Computed values

Bi3O2SCl3 (P4mm) was studied in r²SCAN+rVV10, where its conduction-band effective mass equals 0.29 m₀.

LiBeN (P4/nmm) was studied in r²SCAN, where its static k value equals 21.2.

Within r²SCAN, cobalt phosphosulphide (CoPS) (Pca2₁) is found to have a formation energy from the elements of -0.61 eV/atom.

Within vdW-DF3-opt2, W₂LiN₄H₃ (P3m1) is found to have a formation energy from the elements of -0.63 eV/atom.